According to BEEF-vdW on rescaled rev-vdW-DF2 geometries, Hf substituting for one Ta atom at a depth of 4.0 Å in Al-terminated Al3Ta(110) (remark: the same calculation in rev-vdW-DF2 missed its lab check on pure metals) has an E_f(Hf_Ta) with respect to solid Hf and Ta of -0.13 eV. At the r2SCAN+rVV10 level, Pca2₁ ZrO2:N (3.12% anion-site substitution, 1.56% of O sites vacant for charge compensation) (Zr32O61N2 supercell, -2% biaxial strain in the (111) film plane) shows a density of 6.108 g/cm³ and an ω_eff of the polar phonons of 314 cm⁻¹. At the harmonic transition-state theory on RPBE//rev-vdW-DF2 level, (CH3)3CN transfer from adsorbed MoO((CH3)3CN) to the Mo(110) surface (leaving adsorbed MoO) (remark: no saddle, and the path may rise further) shows a log10 of the site-normalized backward rate constant in s⁻¹ at unit coverages, 300 °C of 9.6. At the rev-vdW-DF2 level, ZrCl4 [P2/c] (remark: has imaginary modes; on a k-mesh that can miss the band edges) shows a calculated electronic band gap of 3.51 eV.